Simulation summary

compound & symmetry & system & functional & remark & result \\
\hline
PtAg2Cu4 & R3m & (11-20) surface, 5.4 Å film & N12 & - & vacuum work function 4.15 eV \\
EuCd₂Sb₂(0001) slab & P-3m1 & 14.9 Å thick & HSE06 & doubtful & CBM depth below vacuum 3.66 eV \\
WCr2 & - & (10-10) film, about 8 Å thick, with Mo for the outermost Cr & HSE06 & - & vacuum work function 4.47 eV \\
Cs₂ThH₂S₄(110) slab & P-1 & 9.8 Å thick & MACE-MPA-0 (machine-learned potential) & - & surface energy σ 0.31 J m-2 \\
Ni₃GeSi & - & thin film exposing the (11-20) face, roughly 8 angstroms thick, using the ordered phase's crystallographic axes & PBEsol & - & electronic density of states near the Fermi level (within about 0.2 eV) 0.527 states/eV per atom \\
K2HgGeSe4 & I-42m & - & PBEsol & - & ΔE_f -0.69 eV per atom \\
CoCu3Al4 & P4/mmm & (110) surface, 6.2 Å film & WC & - & net spin moment 0.04 μ_B/atom \\
Y3CoTe & P21/m & - & vdW-DF-cx & doubtful: it includes the strain energy of another functional's geometry & ΔE_f -0.69 eV per atom \\
Sb4S3Te3 & P2/m & sheet, 1 layer & rMS-RPBEl & - & CBM depth below vacuum 4.76 eV \\
Sc₂FePt(110) slab & P4/mmm & 4.5 Å thick & r2SCAN+rVV10 & - & calculated bandgap energy 0.00 eV \\
LaFI2 & P63/mmc & - & BLYP+D3(BJ) & without LO-TO splitting & highest phonon wavenumber at q = 0 (without LO–TO splitting) 268 cm-1 \\
half-Heusler TiRhSb & F-43m & - & PET-MAD-S 1.6 (machine-learned potential) & - & bulk modulus 143 GPa \\
B11 TiAu & - & substitutional Mo impurity at the Au site, site fraction 1/16 & r2SCAN & - & electronic density of states near the Fermi level (within about 0.4 eV) 0.631 states/eV per atom \\
RbNiInCl₆(11-20) slab & P312 & 9.5 Å thick & HSE06 & - & surface energy σ 0.18 J m-2 \\
CaPd₂InGa & P4/nmm & - & MS-B86bl & - & electronic density of states near the Fermi level (within about 0.2 eV) 0.476 states/eV per atom \\
potassium hexafluoroiridate(IV) & P-3m1 & neutral Ir antisite on the K site, 27-atom supercell & r2SCAN & - & mean radial displacement of the defect's first coordination shell (positive outward) -0.149 Å; maximum host-atom displacement 1.093 Å \\